Computed values

## cubic Mg<sub>16</sub>InAl<sub>12</sub> [I-43m]
phonons alone in r2SCAN, at 300 K results
electronic mean free path ℓ at T = 300 K from r²SCAN, with any spin–orbit coupling correction included: 14.0 nm
electron-phonon resistivity ρ<sub>e</sub>-ph at T = 300 K: 16.06 uOhm cm

## hexagonal Zr<sub>5</sub>Ge<sub>3</sub> [P6<sub>3</sub>/mcm]
phonons alone in r2SCAN, at 300 K results
electronic mean free path ℓ at T = 300 K from r²SCAN, with any spin–orbit coupling correction included: 6.3 nm
ρ<sub>ph</sub>(300 K) from r2SCAN with any SOC correction: 44.06 uOhm cm

## PrAl2Si2 [P-3m1]
phonons alone in r2SCAN, at 300 K results
electronic mean free path ℓ at T = 300 K from r²SCAN, with any spin–orbit coupling correction included: 10.5 nm
ρ<sub>ph</sub>(300 K) from r2SCAN with any SOC correction: 18.25 uOhm cm

## cubic Pd<sub>3</sub>Bi<sub>2</sub>S<sub>2</sub> [I2<sub>1</sub>3]
the Boltzmann equation for a metal (on r2SCAN's electron-phonon coupling, with PBEsol's spin-orbit correction) results
electronic mean free path ℓ at T = 300 K from r²SCAN, with any spin–orbit coupling correction included: 6.6 nm
electron-phonon resistivity ρ<sub>e</sub>-ph at T = 300 K: 65.14 uOhm cm
r2SCAN square-wire resistivity ρ (w = 8 nm, T = 300 K, any SOC correction included): 105.0 uOhm cm
Drude relaxation time at 300 K (r2SCAN, with any spin-orbit correction): 10.1 fs
resistivity anisotropy ρ<sub>max</sub>/ρ<sub>min</sub> (r2SCAN, with any spin-orbit correction): 1.00
phonon-limited resistivity at 300 K along the most conductive direction (r2SCAN, with any spin-orbit correction): 65.14 uOhm cm

## tetragonal TlCu<sub>2</sub>Te<sub>2</sub> [I4/mmm]
the Boltzmann equation for a metal (on r2SCAN's electron-phonon coupling, with PBEsol's spin-orbit correction) results
electronic mean free path ℓ at T = 300 K from r²SCAN, with any spin–orbit coupling correction included: 6.6 nm
electron-phonon resistivity ρ<sub>e</sub>-ph at T = 300 K: 44.39 uOhm cm
r2SCAN square-wire resistivity ρ (w = 8 nm, T = 300 K, any SOC correction included): 46.9 uOhm cm
Drude relaxation time at 300 K (r2SCAN, with any spin-orbit correction): 10.5 fs
resistivity anisotropy ρ<sub>max</sub>/ρ<sub>min</sub> (r2SCAN, with any spin-orbit correction): 4.40
phonon-limited resistivity at 300 K along the most conductive direction (r2SCAN, with any spin-orbit correction): 32.96 uOhm cm

## hexagonal TaB<sub>2</sub>
the Boltzmann equation for a metal (on r2SCAN's electron-phonon coupling, with PBEsol's spin-orbit correction) results
electronic mean free path ℓ at T = 300 K from r²SCAN, with any spin–orbit coupling correction included: 5.3 nm
ρ<sub>ph</sub>(300 K) from r2SCAN with any SOC correction: 12.86 uOhm cm
r2SCAN square-wire resistivity ρ (w = 8 nm, T = 300 K, any SOC correction included): 19.4 uOhm cm
Drude relaxation time at 300 K (r2SCAN, with any spin-orbit correction): 4.6 fs
resistivity anisotropy ρ<sub>max</sub>/ρ<sub>min</sub>: 1.04
smallest principal value of the phonon-limited resistivity tensor at 300 K: 12.50 uOhm cm

## hexagonal Hf<sub>6</sub>CoSb<sub>2</sub> [P-62m]
the Boltzmann equation for a metal (on r2SCAN's electron-phonon coupling, with PBEsol's spin-orbit correction) results
electronic mean free path ℓ at T = 300 K from r²SCAN, with any spin–orbit coupling correction included: 3.3 nm
ρ<sub>ph</sub>(300 K) from r2SCAN with any SOC correction: 61.21 uOhm cm
r2SCAN square-wire resistivity ρ (w = 8 nm, T = 300 K, any SOC correction included): 28.5 uOhm cm
Drude relaxation time at 300 K (r2SCAN, with any spin-orbit correction): 7.4 fs
resistivity anisotropy ρ<sub>max</sub>/ρ<sub>min</sub>: 7.61
smallest principal value of the phonon-limited resistivity tensor at 300 K: 25.76 uOhm cm

## hexagonal ZrAuGa [P-6m2]
the Boltzmann equation for a metal (on r2SCAN's electron-phonon coupling, with PBEsol's spin-orbit correction) results
electronic mean free path ℓ at T = 300 K from r²SCAN, with any spin–orbit coupling correction included: 15.0 nm
ρ<sub>ph</sub>(300 K) from r2SCAN with any SOC correction: 58.67 uOhm cm
r2SCAN square-wire resistivity ρ (w = 8 nm, T = 300 K, any SOC correction included): 110.7 uOhm cm
Drude relaxation time at 300 K: 17.83 fs
resistivity anisotropy ρ<sub>max</sub>/ρ<sub>min</sub> (r2SCAN, with any spin-orbit correction): 1.97
phonon-limited resistivity at 300 K along the most conductive direction (r2SCAN, with any spin-orbit correction): 49.06 uOhm cm

## tetragonal ZrCu<sub>2</sub>Si<sub>2</sub> [I4/mmm]
phonons alone in r2SCAN, at 300 K results
electronic mean free path ℓ at T = 300 K from r²SCAN, with any spin–orbit coupling correction included: 14.7 nm
electron-phonon resistivity ρ<sub>e</sub>-ph at T = 300 K: 26.03 uOhm cm

## Sc3Ir3Ge2B [P-62m]
the Boltzmann equation for a metal (on r2SCAN's electron-phonon coupling, with PBEsol's spin-orbit correction) results
electronic mean free path ℓ at T = 300 K from r²SCAN, with any spin–orbit coupling correction included: 4.4 nm
electron-phonon resistivity ρ<sub>e</sub>-ph at T = 300 K: 30.39 uOhm cm
r2SCAN square-wire resistivity ρ (w = 8 nm, T = 300 K, any SOC correction included): 12.3 uOhm cm
Drude relaxation time at 300 K (r2SCAN, with any spin-orbit correction): 7.0 fs
resistivity anisotropy ρ<sub>max</sub>/ρ<sub>min</sub> (r2SCAN, with any spin-orbit correction): 21.23
phonon-limited resistivity at 300 K along the most conductive direction (r2SCAN, with any spin-orbit correction): 11.09 uOhm cm

## tetragonal Ta<sub>3</sub>Te<sub>2</sub> [I4/mmm]
the Boltzmann equation for a metal (on r2SCAN's electron-phonon coupling, with PBEsol's spin-orbit correction) results
electronic mean free path ℓ at T = 300 K from r²SCAN, with any spin–orbit coupling correction included: 4.4 nm
ρ<sub>ph</sub>(300 K) from r2SCAN with any SOC correction: 44.40 uOhm cm
r2SCAN square-wire resistivity ρ (w = 8 nm, T = 300 K, any SOC correction included): 39.4 uOhm cm
Drude relaxation time at 300 K (r2SCAN, with any spin-orbit correction): 7.2 fs
resistivity anisotropy ρ<sub>max</sub>/ρ<sub>min</sub>: 10.47
smallest principal value of the phonon-limited resistivity tensor at 300 K: 31.01 uOhm cm

## hexagonal MoN [P6<sub>3</sub>/mmc]
phonons alone in r2SCAN, at 300 K results
electronic mean free path ℓ at T = 300 K from r²SCAN, with any spin–orbit coupling correction included: 4.5 nm
ρ<sub>ph</sub>(300 K) from r2SCAN with any SOC correction: 18.77 uOhm cm

## TiP-type HfAs [P63/mmc]
the Boltzmann equation for a metal (on r2SCAN's electron-phonon coupling, with PBEsol's spin-orbit correction) results
electronic mean free path ℓ at T = 300 K from r²SCAN, with any spin–orbit coupling correction included: 7.6 nm
ρ<sub>ph</sub>(300 K) from r2SCAN with any SOC correction: 46.97 uOhm cm
r2SCAN square-wire resistivity ρ (w = 8 nm, T = 300 K, any SOC correction included): 65.0 uOhm cm
Drude relaxation time at 300 K (r2SCAN, with any spin-orbit correction): 14.9 fs
resistivity anisotropy ρ<sub>max</sub>/ρ<sub>min</sub> (r2SCAN, with any spin-orbit correction): 1.84
phonon-limited resistivity at 300 K along the most conductive direction (r2SCAN, with any spin-orbit correction): 39.84 uOhm cm

## monoclinic PdGeTe<sub>4</sub> [P2/m]
the Boltzmann equation for a metal (on r2SCAN's electron-phonon coupling, with PBEsol's spin-orbit correction) results
electronic mean free path ℓ at T = 300 K from r²SCAN, with any spin–orbit coupling correction included: 5.3 nm
ρ<sub>ph</sub>(300 K) from r2SCAN with any SOC correction: 31.64 uOhm cm
r2SCAN square-wire resistivity ρ (w = 8 nm, T = 300 K, any SOC correction included): 45.4 uOhm cm
Drude relaxation time at 300 K (r2SCAN, with any spin-orbit correction): 6.1 fs
resistivity anisotropy ρ<sub>max</sub>/ρ<sub>min</sub>: 1.33
smallest principal value of the phonon-limited resistivity tensor at 300 K: 26.58 uOhm cm

## Li4Zn3Ga [P-4m2]
phonons alone in r2SCAN, at 300 K results
electronic mean free path ℓ at T = 300 K from r²SCAN, with any spin–orbit coupling correction included: 12.8 nm
electron-phonon resistivity ρ<sub>e</sub>-ph at T = 300 K: 8.72 uOhm cm

## cubic Pt<sub>7</sub>Cu [Fm-3m]
the Boltzmann equation for a metal (on r2SCAN's electron-phonon coupling, with PBEsol's spin-orbit correction) results
electronic mean free path ℓ at T = 300 K from r²SCAN, with any spin–orbit coupling correction included: 5.3 nm
ρ<sub>ph</sub>(300 K) from r2SCAN with any SOC correction: 14.22 uOhm cm
r2SCAN square-wire resistivity ρ (w = 8 nm, T = 300 K, any SOC correction included): 22.4 uOhm cm
Drude relaxation time at 300 K (r2SCAN, with any spin-orbit correction): 9.2 fs
resistivity anisotropy ρ<sub>max</sub>/ρ<sub>min</sub> (r2SCAN, with any spin-orbit correction): 1.00
phonon-limited resistivity at 300 K along the most conductive direction (r2SCAN, with any spin-orbit correction): 14.22 uOhm cm

## rhombohedral ZrTaC<sub>2</sub> [R-3m]
the Boltzmann equation for a metal (on r2SCAN's electron-phonon coupling, with PBEsol's spin-orbit correction) results
electronic mean free path ℓ at T = 300 K from r²SCAN, with any spin–orbit coupling correction included: 6.1 nm
electron-phonon resistivity ρ<sub>e</sub>-ph at T = 300 K: 17.75 uOhm cm
r2SCAN square-wire resistivity ρ (w = 8 nm, T = 300 K, any SOC correction included): 30.8 uOhm cm
Drude relaxation time at 300 K (r2SCAN, with any spin-orbit correction): 7.2 fs
resistivity anisotropy ρ<sub>max</sub>/ρ<sub>min</sub> (r2SCAN, with any spin-orbit correction): 1.15
phonon-limited resistivity at 300 K along the most conductive direction (r2SCAN, with any spin-orbit correction): 16.19 uOhm cm

## tetragonal ScNi<sub>4</sub>As<sub>2</sub> [P4<sub>2</sub>/mnm]
phonons alone in r2SCAN, at 300 K results
electronic mean free path ℓ at T = 300 K from r²SCAN, with any spin–orbit coupling correction included: 5.4 nm
ρ<sub>ph</sub>(300 K) from r2SCAN with any SOC correction: 35.60 uOhm cm

## trigonal Zr<sub>2</sub>O [P-3m1]
phonons alone in r2SCAN, at 300 K results
electronic mean free path ℓ at T = 300 K from r²SCAN, with any spin–orbit coupling correction included: 7.3 nm
electron-phonon resistivity ρ<sub>e</sub>-ph at T = 300 K: 23.88 uOhm cm

## tetragonal Y<sub>2</sub>MgGa<sub>2</sub> [P4/mbm]
phonons alone in r2SCAN, at 300 K results
electronic mean free path ℓ at T = 300 K from r²SCAN, with any spin–orbit coupling correction included: 4.7 nm
electron-phonon resistivity ρ<sub>e</sub>-ph at T = 300 K: 46.62 uOhm cm

## MgZr2 [R-3m]
phonons alone in r2SCAN, at 300 K results
electronic mean free path ℓ at T = 300 K from r²SCAN, with any spin–orbit coupling correction included: 4.1 nm
ρ<sub>ph</sub>(300 K) from r2SCAN with any SOC correction: 57.74 uOhm cm

## intermetallic PaPd12In3 [P4/mmm]
the Boltzmann equation for a metal (on r2SCAN's electron-phonon coupling, with PBEsol's spin-orbit correction) results
electronic mean free path ℓ at T = 300 K from r²SCAN, with any spin–orbit coupling correction included: 17.3 nm
electron-phonon resistivity ρ<sub>e</sub>-ph at T = 300 K: 17.38 uOhm cm
r2SCAN square-wire resistivity ρ (w = 8 nm, T = 300 K, any SOC correction included): 36.6 uOhm cm
Drude relaxation time at 300 K (r2SCAN, with any spin-orbit correction): 29.3 fs
resistivity anisotropy ρ<sub>max</sub>/ρ<sub>min</sub> (r2SCAN, with any spin-orbit correction): 3.55
phonon-limited resistivity at 300 K along the most conductive direction (r2SCAN, with any spin-orbit correction): 13.22 uOhm cm

## Sc5Al2O2 [Imma]
phonons alone in r2SCAN, at 300 K results
electronic mean free path ℓ at T = 300 K from r²SCAN, with any spin–orbit coupling correction included: 3.4 nm
ρ<sub>ph</sub>(300 K) from r2SCAN with any SOC correction: 114.79 uOhm cm

## rhombohedral HfTiN<sub>2</sub> [R-3m]
the Boltzmann equation for a metal (on r2SCAN's electron-phonon coupling, with PBEsol's spin-orbit correction) results
electronic mean free path ℓ at T = 300 K from r²SCAN, with any spin–orbit coupling correction included: 3.5 nm
electron-phonon resistivity ρ<sub>e</sub>-ph at T = 300 K: 22.34 uOhm cm
r2SCAN square-wire resistivity ρ (w = 8 nm, T = 300 K, any SOC correction included): 29.5 uOhm cm
Drude relaxation time at 300 K (r2SCAN, with any spin-orbit correction): 4.4 fs
resistivity anisotropy ρ<sub>max</sub>/ρ<sub>min</sub> (r2SCAN, with any spin-orbit correction): 1.20
phonon-limited resistivity at 300 K along the most conductive direction (r2SCAN, with any spin-orbit correction): 21.12 uOhm cm